Computed values

r2SCAN+rVV10, harmonic predicts that ordered HfTe$_{0.5}$Se$_{0.5}$ (space group P-6m2) (element: Te) has a r2SCAN wavenumber of the lowest Γ-point optical phonon (negative when imaginary) of 121 cm^-1, a r2SCAN wavenumber of the highest optical mode at Γ excluding the non-analytical term of 204 cm^-1, a minimum r2SCAN phonon frequency at cell-doubling zone-boundary points (negative if imaginary) of 69 cm^-1, a max. imag. phonon freq. (r2SCAN, listed as negative, 0 if none) of 0 cm^-1, a highest phonon frequency calculated with r2SCAN of 223 cm^-1 and a ⟨ω$_{ph}$⟩ (r2SCAN) of 149 cm^-1. r2SCAN meta-GGA gives Cu$_{2}$MgZrO$_{4}$ (space group P2/m) a mean atomic volume of 12.6 A^3/atom. vdW-DF-cx gives ordered W$_{1.5}$Mo$_{1.5}$S$_{10}$ (space group Pm) a mean atomic volume of 21.8 A^3/atom. r2SCAN meta-GGA gives Zn$_{3}$InO$_{4}$ (space group I-42m) a D$_{calc}$ of 5.95 g/cm³, a formation energy ΔE$_{cp}$ relative to the most competing phases of 128 meV atom⁻¹, an energy of cohesion of 3.73 eV/atom and an electronic density of states at the Fermi level N(E$_{F}$) of 0.13 per eV per atom. HSEsol gives HgCdSi$_{2}$As$_{4}$ (space group I-4) a calculated bandgap of 1.08 eV. r2SCAN meta-GGA gives PmPd$_{2}$Pb (space group Fm-3m) a formation energy of -0.71 eV/atom. G0W0@r2SCAN predicts that L12 ScIn$_{3}$ has a G0W0 quasiparticle lifetime of electrons 2 eV above the Fermi level of 7.0 fs, a G0W0 electron inelastic mean free path at 2 eV of 2.6 nm, a G0W0 electron inelastic mean free path at 5 eV of 1.0 nm, a τ$_{h}$ at 2 eV (G₀W₀) of 8.9 fs and a G0W0 hole inelastic mean free path at 2 eV of 9.1 nm. r2SCAN meta-GGA gives MnFe$_{2}$B$_{4}$ (space group Immm) a largest atom-resolved magnetic moment of 2.42 μ_B, a magnetization of 0.00 T, an unsigned degree of spin polarisation at E$_{F}$ of 0.00 % and an energy change from FM to the most stable non-FM ordering of -34 meV per magnetic atom.